Calculated properties

Calculations on an ordered monolayer of the alkene C8H8 (C-H* + R-CH=CH2 → C-CH2CH2R*, R = phenyl) on fully H-terminated diamond (111), i.e. one H atop each top-layer C (4.56 molecules per square nanometre, with 2 in the computational cell) with BEEF-vdW on rev-vdW-DF2 geometries (remark: this kind of calculation missed its lab check; such changes were mostly too negative) yield a change in work function on coating (the step in the vacuum level, with no band bending) of -0.23 eV.

With r2SCAN, we obtain for hexagonal Co (cobalt) [P63/mmc, hexagonal] (hydrostatic tensile loading) (remark: not checked against measurements; this functional wrongly puts hcp cobalt above fcc, which may make its peak early; in PBEsol an instability sets in before the peak) an ideal hydrostatic tensile strength (first peak of the true stress) of 30.8 GPa and an engineering mean linear strain at the peak stress of 10 %.

With r2SCAN, we obtain for an H atom (of a hydroxyl; nearest O at 0.972 and 2.34 Å; its O has Ga at 1.93 Å (which has 5 O), Zn at 1.98 Å (4 O), Zn at 2.31 Å (5 O)) at interstitial H (charge -1; as a hydroxyl; nearest metals Zn at 2.4 Å, Ga at 2.4 Å, Zn at 2.4 Å, Zn at 2.6 Å and Ga at 3.2 Å) in gallium zinc oxide (amorphous, 1 Ga per 1 Zn) (remark: such values missed their lab check, which had only other elements; a learned potential made the glass; metals trap two of the electrons; includes a lasting rearrangement of the glass) a quadrupole coupling C_Q of ²H of 0.277 MHz and a field-gradient asymmetry η of 0.05.

With r2SCAN+rVV10//rev-vdW-DF2, we obtain for the reaction of WF6(g) with 3/2 (CH3)3CNH2(g) to form W(s), 9/8 CH3C(CH2)CH3(g), 3/2 HCN(g) and 6 HF(g) (remark: this method missed its lab check, putting depositions too far uphill) an electronic reaction energy of 8.08 eV, a reaction free energy with each gas at 1 bar (200 °C) of 3.29 eV, a reaction free energy with each gas at 1 bar (300 °C) of 2.39 eV and a reaction free energy with each gas at 1 bar (400 °C) of 1.48 eV.

With harmonic transition-state theory on RPBE//rev-vdW-DF2, we obtain for Ir(acac)(CO)2(ads) → Ir(CH3C(O)CC(CH3)O)(CO)2(ads) + H(ads) on Ir(211) at a preadsorbed O coverage of 7.7 nm⁻² (1.82 nm² cell, acac: acetylacetonate) (remark: an adsorbed state may be short-lived; it may split as it lands; may be too fast, as any rise to the separated fragments isn't counted; the reactant is unbound in this method, so this means little) a log10 of the forward rate constant in s⁻¹ (200 °C) of 4.3, a log10 of the forward rate constant in s⁻¹ (300 °C) of 5.9 and a log10 of the forward rate constant in s⁻¹ (400 °C) of 7.1.

Calculations on Cr solute in orthorhombic ZrSi2 (zirconium disilicide) [Cmcm, orthorhombic] (Δμ_i ≤ 0 and vacancy E_f ≥ 0 as the only bounds on the rich limits, no limits from other compounds) with PBEsol on r2SCAN geometries (remark: not checked against measurements) yield an equilibrium activation energy of diffusion as an interstitial, from its most stable site (Zr-rich) of 3.68 eV and an equilibrium activation energy of diffusion as an interstitial, from its most stable site (Si-rich) of 3.68 eV.

Calculations on the Co-S complex formed by replacing two Cu atoms with one Co and one S in cubic Cu (copper) [Fm-3m, cubic] (supercell of 108 sites, pair distance 4.39 Å, ideal sites 4.37 Å apart, 2 shared host neighbours) with PBEsol on rescaled r2SCAN geometries (remark: the same calculation in r2SCAN missed its lab check on indium's pairs in Cu and Ag) yield a binding energy (positive if they attract) of 0.042 eV.

Calculations on an As dangling bond backed by one each of As, Ga and In, with an Br atom added, near the interface of Al2O3 on As-terminated In0.5Ga0.5As(001) (distance from interface 1 0.9 Å, within In0.5Ga0.5As, upper (001) face ending in As and adjoining Al2O3) with HSE06 (remark: one site in one model; the passivant also bonds to other atoms) yield a net spin moment (charge state 0) of 0.00 μB, a length of the Br atom's shortest bond, to As (charge state 0) of 2.371 Å and an intrinsic atomic orbital (IAO) charge of the Br atom (charge state 0) of -0.07 e.